Calculated properties

1. strontium orthostannate in Cmce, orthorhombic, In replacing Sn (In_Sn), 1 of 4 replaced: r2SCAN+rVV10 net spin magnetization integrated over the cell 1 μ_B, maximum site-projected spin moment 0.226 μ_B
2. CdHgSe8Zn6 in P-42m, tetragonal, Sb replacing Zn (Sb_Zn) (site 1 of 3), x_Sb = 16.7%: SCAN+rVV10 net spin magnetization integrated over the cell 0.960 μ_B, maximum site-projected spin moment 0.208 μ_B
3. YAgS2 in P212121, Zr substituting for Y, 25% Zr: GGA-PBEsol (remark: doubtful) net spin magnetization integrated over the cell 0.274 μ_B, maximum site-projected spin moment 0.118 μ_B
4. BiCaFe2O6 in R3, rhombohedral, Ru replacing Fe (Ru_Fe) (site 2 of 2), 1 of 8 replaced: HSE net spin magnetization integrated over the cell 36 μ_B, maximum site-projected spin moment 4.118 μ_B
5. SrV2O5 in P21/m, Na substituting for Sr, 1 in 4: GGA-PBEsol (remark: doubtful) net spin magnetization integrated over the cell 0.007 μ_B, maximum site-projected spin moment 0.661 μ_B
6. Br2N3S2V in P-1, triclinic, neutral N vacancy (Vac_N) (site 1 of 3), 32-atom supercell: rVV10 net spin magnetization integrated over the cell 1 μ_B, maximum site-projected spin moment 0.525 μ_B
7. CuGaO4Sn2 in C2/m, monoclinic, neutral antisite Cu on the Sn sublattice (Cu_Sn), 32-atom supercell: r2SCAN+D3(BJ)-ATM net spin magnetization integrated over the cell 1 μ_B, maximum site-projected spin moment 0.577 μ_B
8. Al5As8Ga2In in Cm, monoclinic, neutral Al vacancy (V_Al) (site 2 of 5), 32-atom supercell: MGGAC (remark: doubtful: the moment doesn't fit the electron count, so bands are partly filled on this k-mesh) net spin magnetization integrated over the cell 1.245 μ_B, maximum site-projected spin moment 0.323 μ_B
9. Ca2Ga2O5 in Ima2, orthorhombic, Co replacing Ga (Co_Ga) (4-fold site), x_Co = 12.5%: r²SCAN net spin magnetization integrated over the cell 4 μ_B, maximum site-projected spin moment 2.811 μ_B
10. Al2As3Ga3P2 in Cm, monoclinic, neutral As vacancy (V_As) (next to 3 Al and 1 Ga), 30-atom supercell: r²SCAN net spin magnetization integrated over the cell 1 μ_B, maximum site-projected spin moment 0.133 μ_B
11. GaGeNaO4 in I-4, tetragonal, Cd replacing Ga (Cd_Ga), 1 of 5 replaced: GGA-PBEsol net spin magnetization integrated over the cell 1 μ_B, maximum site-projected spin moment 0.177 μ_B
12. chalcopyrite zinc tin arsenide, Co replacing Sn (Co_Sn), 1 of 10 replaced: HSE (remark: doubtful: the k-mesh, or the interpolation on it, may be too coarse) net spin magnetization integrated over the cell 1 μ_B, maximum site-projected spin moment 0.069 μ_B
13. K2TlCl3 in Immm, neutral Cl vacancy (site 2 of 2), 30-atom cell: DFT-LDA net spin magnetization integrated over the cell 1 μ_B, maximum site-projected spin moment 0.385 μ_B
14. Cl2PdSe6 in P2_1/c, monoclinic, P replacing Se (P_Se) (site 1 of 3), 1 of 24 replaced: r²SCAN net spin magnetization integrated over the cell 1 μ_B, maximum site-projected spin moment 0.385 μ_B
15. strontium metasilicate in Pm-3m, cubic, Cu replacing Si (Cu_Si), 1 of 8 replaced: PBEsol+SOC (remark: doubtful: the moment doesn't fit the electron count, so bands are partly filled on this k-mesh) net spin magnetization integrated over the cell 2.132 μ_B, maximum site-projected spin moment 0.908 μ_B, magnitude of the largest atomic orbital magnetic moment 0.104 μ_B
16. Cu2In2S6Si in Cc, monoclinic, neutral Cu vacancy (V_Cu) (site 2 of 2), 44-atom supercell: r2SCAN+rVV10 net spin magnetization integrated over the cell 0.999 μ_B, maximum site-projected spin moment 0.191 μ_B
17. Pb8S5Se3 in Cm, Sb substituting for Se (site 3 of 3), 16.7% Sb: r2SCAN+rVV10 (remark: doubtful) net spin magnetization integrated over the cell 0.168 μ_B, maximum site-projected spin moment 0.046 μ_B
18. Ruddlesden-Popper Ba2O4Zr, Au replacing Zr (Au_Zr), 1 of 5 replaced: GGA-PBEsol net spin magnetization integrated over the cell 1 μ_B, maximum site-projected spin moment 0.368 μ_B
19. BaNiO3 in P63mc, Au substituting for Ni, 1 in 6: optB88-vdW net spin magnetization integrated over the cell 1 μ_B, maximum site-projected spin moment 0.324 μ_B
20. barium metavanadate in C2/m, monoclinic, N replacing O (N_O) (site 2 of 3), 1 of 36 replaced: GGA-PBEsol net spin magnetization integrated over the cell 1 μ_B, maximum site-projected spin moment 0.599 μ_B
21. Pt2Se10Sn2Ti in P3m1, trigonal, Nb replacing Pt (Nb_Pt) (site 1 of 2), 1 of 6 replaced: r2SCAN+rVV10 (remark: doubtful: the moment doesn't fit the electron count, so bands are partly filled on this k-mesh) net spin magnetization integrated over the cell 0.776 μ_B, maximum site-projected spin moment 0.555 μ_B
22. Sr3Sn2O7 in Cmcm, Ag substituting for Sn, 1 in 8: r2SCAN+rVV10 net spin magnetization integrated over the cell 1 μ_B, maximum site-projected spin moment 0.355 μ_B
23. AgAuK4P2 in C2/m, monoclinic, neutral P vacancy (V_P), 32-atom supercell: r2SCAN+D3(BJ) net spin magnetization integrated over the cell 0.901 μ_B, maximum site-projected spin moment 0.047 μ_B
24. InGa3Al3As7 in R3m, neutral As-on-Al antisite (site 3 of 3), 42-atom cell: r2SCAN+D3(BJ) net spin magnetization integrated over the cell 0.000 μ_B, maximum site-projected spin moment 0.000 μ_B